compound & space group & system & functional & calculated energy gap [eV] \\
\hline
trigonal Ta3NaLi2O9 & P-3m1 & - & HISS+SOC & 4.4 \\
triclinic Au2InAsS4 & P1 & - & DFT-HSE06 & 1.8 \\
rhombohedral Zn2CdMg2S5 & R3m & - & vdW-DF-cx & 1.9 \\
trigonal GaB2NP2 & P3m1 & - & r2SCAN0 & 2.8 \\
tetragonal BaTeSe2 & P4mm & +1% biaxial strain in the (001) plane & DFT-HSE06 & 0.0 \\
tetragonal NbTaTi & I4mm & - & r2SCAN-L & 0.0 \\
orthorhombic B3PAsSb & Imm2 & - & sX-LDA & 0.9 \\
trigonal AlIn5Sb6 & P3m1 & - & DFT-HSE06 & 0.6 \\
hexagonal TiMg & P-6m2 & - & DFT-r2SCAN & 0.0 \\
Li6As2O6SeS & R3 & - & HISS+SOC & 3.9 \\
trigonal ZrHf3N2S2 & P3m1 & on the lattice of Hf3ZrC2S2 & DFT-HSE06 & 0.0 \\
monoclinic In3CuSr2 & Cm & - & DFT-HSE06 & 0.0 \\